Simulation summary

Crystal & Symmetry & Method & Electronic density of states near the Fermi level (within about 0.2 eV) [states/eV per atom] & Mean magnitude of the group velocity on the Fermi surface [10⁵ m/s] \\
\hline
ScZnGaAl & No. 47 & DFT-LDA & 0.296 & 7.547 \\